Within SCAN, rutile hafnium oxide (remark: doubtful: it includes the strain energy of another functional's geometry) is found to have a relative energy E_rel (reference: Pbca structure) of 30.68 meV per atom.

Within revTPSS, Mo3TaN4 (No. 10) (+2.25% axial strain along [001] at fixed cross-section) is found to have a theoretical band gap of 0.0 eV.

Within PBEsol, Sc3La4LuSi4 (No. 12) (uniaxial strain ∥ [001]: -0.5%) is found to have a d_max from Sc to its first coordination shell of 3.051 Å and an average lateral strain of 0.094 %.

Within revTPSS, Pb8AuPd (No. 21) (at the lattice parameters of PdAuSn8) (remark: doubtful) is found to have a DOS near E_F (about ±0.2 eV) of 0.482 states/eV per atom.